Computed values

* Mo2WCo5Ni4 in Pmm2: SevenNet-l3i5 (machine-learned potential) isotropic shear modulus μ (Hill approximation) 103.8 GPa, E_Hill 276.5 GPa, Voigt-Reuss-Hill Poisson ratio ν_VRH 0.332, longitudinal sound speed in the polycrystalline material 6.220 km s⁻¹, transverse acoustic velocity vT in polycrystalline form 3.121 km s⁻¹, Debye temperature (elastic) 458.4 K
* Sr2ZrSnO6 in C2/m, on the lattice of Sr2ZrTiO6: SevenNet-0 (machine-learned potential) isotropic shear modulus μ (Hill approximation) 58.68 GPa, E_Hill 159.0 GPa, Voigt-Reuss-Hill Poisson ratio ν_VRH 0.355, longitudinal sound speed in the polycrystalline material 6.587 km s⁻¹, transverse acoustic velocity vT in polycrystalline form 3.127 km s⁻¹, Debye temperature (elastic) 441.9 K
* Ag2CuAl4 in R3m: MACE-MPA-0 (machine-learned potential) isotropic shear modulus μ (Hill approximation) 28.98 GPa, E_Hill 78.22 GPa, C11 113.5 GPa, C12 67.83 GPa, C13 64.26 GPa, C33 170.5 GPa
* HgZnSeTe in Pmm2, on the lattice of CdZnSeTe: DFT (PBEsol) isotropic shear modulus μ (Hill approximation) 18.14 GPa, E_Hill 49.01 GPa, Voigt-Reuss-Hill Poisson ratio ν_VRH 0.351, longitudinal sound speed in the polycrystalline material 3.345 km s⁻¹, transverse acoustic velocity vT in polycrystalline form 1.604 km s⁻¹, Debye temperature (elastic) 177.2 K
* Mg7S3Te4 in R3m: SevenNet-0 (machine-learned potential) isotropic shear modulus μ (Hill approximation) 14.92 GPa, E_Hill 39.79 GPa, C11 67.43 GPa, C12 32.08 GPa, C13 25.48 GPa, C33 58.75 GPa
* Hf4MgC2As in P-6m2: PET-OMat-S (machine-learned potential) isotropic shear modulus μ (Hill approximation) 67.18 GPa, E_Hill 169.8 GPa, C11 239.2 GPa, C12 70.38 GPa, C13 61.87 GPa, C33 214.9 GPa
* Ti5TaSb2 in P-4m2: MACE-MPA-0 (machine-learned potential) isotropic shear modulus μ (Hill approximation) 53.21 GPa, E_Hill 142.4 GPa, C11 240.2 GPa, C12 103.7 GPa, C13 93.46 GPa, C33 256.8 GPa
* LaAuCdAs2 in P3m1: hybrid DFT (HSE06) isotropic shear modulus μ (Hill approximation) 18.27 GPa, E_Hill 48.79 GPa, C11 134.1 GPa, C12 36.94 GPa, C13 16.02 GPa, C33 68.66 GPa
* KNbSe2 in P63/mmc: MACE-MPA-0 (machine-learned potential) isotropic shear modulus μ (Hill approximation) 39.50 GPa, E_Hill 99.63 GPa, C11 142.2 GPa, C12 62.46 GPa, C13 29.23 GPa, C33 112.1 GPa
* Mn2Fe5Ni in P4mm: MACE-MPA-0 (machine-learned potential) isotropic shear modulus μ (Hill approximation) 66.43 GPa, E_Hill 170.3 GPa, C11 173.2 GPa, C12 100.4 GPa, C13 115.4 GPa, C33 160.7 GPa
* Pd2NiSn4 in R-3m: SevenNet-l3i5 (machine-learned potential) isotropic shear modulus μ (Hill approximation) 19.55 GPa, E_Hill 54.44 GPa, C11 106.2 GPa, C12 76.12 GPa, C13 73.02 GPa, C33 102.0 GPa
* MnSnCl6 in P312, on the lattice of MgSnCl6: DFT (PBEsol) isotropic shear modulus μ (Hill approximation) 18.54 GPa, E_Hill 47.52 GPa, C11 56.91 GPa, C12 23.41 GPa, C13 24.74 GPa, C33 67.44 GPa
* Si20H46N2O2Zn2 in P-1: SevenNet-l3i5+D3(BJ) (machine-learned potential) (remark: doubtful: it relaxed to a cell whose proportions differ from the given one's by over 8%) isotropic shear modulus μ (Hill approximation) 4.20 GPa, E_Hill 11.09 GPa, Voigt-Reuss-Hill Poisson ratio ν_VRH 0.320
* BaCF in C2/m: PET-MAD-S 1.6 (machine-learned potential) isotropic shear modulus μ (Hill approximation) 20.16 GPa, E_Hill 53.06 GPa, Voigt-Reuss-Hill Poisson ratio ν_VRH 0.316, longitudinal sound speed in the polycrystalline material 4.159 km s⁻¹, transverse acoustic velocity vT in polycrystalline form 2.158 km s⁻¹, Debye temperature (elastic) 258.5 K
* CaLaSn4 in F-43m: MACE-MPA-0 (machine-learned potential) isotropic shear modulus μ (Hill approximation) 5.72 GPa, E_Hill 16.46 GPa, C11 55.97 GPa, C12 39.91 GPa, C44 4.54 GPa, Voigt-Reuss-Hill Poisson ratio ν_VRH 0.439
* ordered Mg0.25Zn0.75Se in Cm: DFT (PBEsol) isotropic shear modulus μ (Hill approximation) 23.06 GPa, E_Hill 61.25 GPa, Voigt-Reuss-Hill Poisson ratio ν_VRH 0.328, longitudinal sound speed in the polycrystalline material 4.343 km s⁻¹, transverse acoustic velocity vT in polycrystalline form 2.196 km s⁻¹